When TcGaO4 (I41md, No. 109) is calculated with r2SCAN, the density ρ is 6.15 g/cm³, the E_compound − E_competing phases is 27 meV atom⁻¹, the E_coh is 5.14 eV atom⁻¹ and the total density of states (TDOS) at EF is 0.13 per eV per atom.
When ZnZrN (P3) is calculated with r2SCAN, the density ρ is 7.23 g/cm³, the E_compound − E_competing phases is 93 meV atom⁻¹, the E_coh is 5.19 eV atom⁻¹ and the total density of states (TDOS) at EF is 0.22 per eV per atom.